DFT results

rVV10 gives bismuthinite (Bi2S3) in Pnma a lowest ω_opt(Γ) (< 0 if imaginary) of 16.66 cm-1.
DFT (PBEsol) predicts that CuAg2AsS4 in I-4 (remark: doubtful: the gap is so narrow that the bands may be inverted) has a hole conductivity effective mass (directional harmonic mean) of 0.166 m_0.
DFT (r2SCAN) predicts that AlWSe4 in Cmmm (remark: without LO-TO splitting) has a highest phonon wavenumber at q = 0 (without LO–TO splitting) of 354 cm-1.
DFT-LDA predicts that ScLiTe2 in R-3m has a ΔHf of -1.21 eV/atom.